Calculated properties

At the r2SCAN level, the Ti-Pd compound TiPd (P4/mmm, no. 123) shows a σ_abs/V for a small spherical nanoparticle in water at λ = 400–700 nm of 18 μm²/μm³ and a σ_abs/V for a small spherical nanoparticle in water at λ = 700–1350 nm of 5.2 μm²/μm³.
At the r2SCAN level, Ba3Ga3Ge2 (barium gallium germanide) (Cmcm, no. 63) shows an average Bader volume of Ba of 29.9 Å³, an average Bader volume of Ga of 28.2 Å³ and an average Bader volume of Ge of 30.8 Å³.
At the r2SCAN+rVV10 shifted to the HSE06 gap level, CsAuSiS3 (C2/m) shows a refractive index along the a axis at 589 nm of 2.07, a real part of the refractive index for E ∥ b at 589 nm of 2.21 and a refractive index n for 589 nm light polarised normal to (001) of 2.35.
According to r2SCAN, NiPt3B2 (nickel platinum boride) (C2/m, no. 12) has a bulk elastic modulus of 247 GPa.